Simulation summary

Compound; Space group; Case; Functional; Temperature of the first symmetry change of the time-averaged structure in molecular dynamics with a universal interatomic potential [K]
monoclinic Ba3Al4O9; C2; temperature: 1200; PET-MAD, by heating in classical dynamics; 262
orthorhombic Cs2ZnCl2F2; Pnma; temperature: 800; PET-MAD, by heating in classical dynamics; 75
tetragonal Ba5TlBi2; I4/mcm; temperature: 400; PET-MAD, by heating in classical dynamics; 100
orthorhombic TlVWO6; Ima2; temperature: 1200; PET-MAD, by heating in classical dynamics; 262
orthorhombic U3Ir4Ge4; Immm; temperature: 1200; PET-OMat, by heating in classical dynamics; 712
rhombohedral LaCeAl2O6; R32; temperature: 1600; PET-OMat, by heating in classical dynamics; 150
orthorhombic RbTaWO6; Ima2; temperature: 1200; PET-MAD, by heating in classical dynamics; 1012